Calculated properties

Within HSE06-D3(BJ) on r2SCAN+rVV10 geometries, one Cl2 molecule on freestanding O-doped porous monolayer h-BN (one N and the three adjacent atoms removed, O substituting for the 6 rim atoms) (in its well within the opening) is found to have a calculated Γ–Γ electronic gap with 68 membrane atoms per supercell of 4.44 eV.